crystal & symmetry & case & theory & remark & result \\
\hline
ScN3O9 & P21/c & - & HSE06 & - & theoretical energy band gap of an isolated layer 5.13 eV \\
monoclinic zirconia & - & C_O-Ti_Zr associate & HSE06 & the host may rearrange around C_O–Ti_Zr(+6); C_O–Ti_Zr(+6) may not be converged & μ_spin(q = +6) 0 μ_B \\